DFT (r2SCAN) predicts that diffusion of the pair of substitutional S and a vacancy on Al sites along the (211) twin boundary in θ-CuAl2 (remark: not checked against measurements) has a defect segregation energy with respect to bulk CuAl2 (negative = bound) of -0.58 eV.